formula, symmetry, system, method, remark, result
paraguanajuatite (Bi₂Se₃), -, "erbium substitutional on bismuth, μ_i = μ_i(pure element) for every species", rev-vdW-DF2 with HSE06 band edges, the guest's 4f shell is frozen; not checked against measurements, formation energy with the Fermi level at midgap -3.57 eV; preferred defect charge q with the electron chemical potential at mid-gap 0.00 e
MgZnO2, Pmc21, "C on Mg's site, an ordered alloy, with the pure elements as reservoirs", HSE06 hybrid DFT, not checked against measurements, formation energy with the Fermi level at midgap 4.78 eV; preferred defect charge q with the electron chemical potential at mid-gap 2 e; formation energy at the VBM for charge state +2 0.91 eV
luzonite Ga3AlAs4, P-43m, "Pb on Ga's site, an ordered alloy, with the pure elements as reservoirs", HSE06 hybrid DFT, not checked against measurements, formation energy with the Fermi level at midgap 1.77 eV; preferred defect charge q with the electron chemical potential at mid-gap 1 e; formation energy at the VBM for charge state +1 0.94 eV; formation energy at the VBM for charge state 0 2.29 eV; formation energy at the VBM for charge state -1 3.95 eV
YAG (Y₃Al₅O₁₂), -, "potassium interstitial, μ_i = μ_i(pure element) for every species", r2SCAN with HSE06 band edges, a lower state may be missing; not checked against measurements, formation energy with the Fermi level at midgap 5.38 eV; preferred defect charge q with the electron chemical potential at mid-gap 1 e
Ge₄Se₃S, P-1, "silver substitutional on germanium, ordered alloy, 2i site coordinated by 1 S and 2 Se, average bond length 2.53 Å, elemental reservoirs", rev-vdW-DF2 with HSE06 band edges, not checked against measurements, formation energy with the Fermi level at midgap 0.61 eV; preferred defect charge q with the electron chemical potential at mid-gap -1 e
Bi₃SbTe₆, R-3m, "chromium interstitial, atomically ordered alloy, each species in equilibrium with its pure elemental phase", r2SCAN+rVV10 with HSE06 band edges, a lower state may be missing; not checked against measurements, formation energy with the Fermi level at midgap 0.37 eV; preferred defect charge q with the electron chemical potential at mid-gap 1 e
CdI2-type HfS₂, -, "manganese interstitial, μ_i = μ_i(pure element) for every species", HSE06 hybrid DFT, a lower state may be missing; a hybrid suits this metal reservoir poorly; not checked against measurements, formation energy with the Fermi level at midgap -2.33 eV; preferred defect charge q with the electron chemical potential at mid-gap 2 e; formation energy at the VBM for charge state +2 -4.19 eV; formation energy at the VBM for charge state +1 -2.51 eV
MgZnSe2, P-4m2, "interstitial Mo, an ordered alloy, with the pure elements as reservoirs", rev-vdW-DF2 with HSE06 band edges, a lower state may be missing; not checked against measurements, formation energy with the Fermi level at midgap 3.95 eV; preferred defect charge q with the electron chemical potential at mid-gap 1 e
ZrSiO₄, I4₁/amd, "zinc substitutional on silicon, μ_i = μ_i(pure element) for every species", HSE06 hybrid DFT, not checked against measurements, formation energy with the Fermi level at midgap 6.28 eV; preferred defect charge q with the electron chemical potential at mid-gap -2 e; formation energy at the VBM for charge state -1 11.28 eV; formation energy at the VBM for charge state -2 12.74 eV
ferroelectric LiNbO₃, -, "bismuth substitutional on niobium, μ_i = μ_i(pure element) for every species", HSE06 hybrid DFT, a hybrid suits this metal reservoir poorly; not checked against measurements, formation energy with the Fermi level at midgap 7.73 eV; preferred defect charge q with the electron chemical potential at mid-gap 0.00 e; formation energy at the VBM for charge state +4 3.05 eV; formation energy at the VBM for charge state 0 7.73 eV; formation energy at the VBM for charge state -2 13.47 eV
α-AlF₃, R-3c, "bromine substitutional on fluorine, μ_i = μ_i(pure element) for every species", HSE06 hybrid DFT, not checked against measurements, formation energy with the Fermi level at midgap 5.82 eV; preferred defect charge q with the electron chemical potential at mid-gap 0.00 e; formation energy at the VBM for charge state +3 0.39 eV; formation energy at the VBM for charge state +2 0.59 eV; formation energy at the VBM for charge state +1 2.54 eV; formation energy at the VBM for charge state 0 5.82 eV
Al₄Sb₃As, P-43m, "tellurium substitutional on arsenic, atomically ordered alloy, each species in equilibrium with its pure elemental phase", r2SCAN+rVV10 with HSE06 band edges, not checked against measurements, formation energy with the Fermi level at midgap 0.27 eV; preferred defect charge q with the electron chemical potential at mid-gap 1 e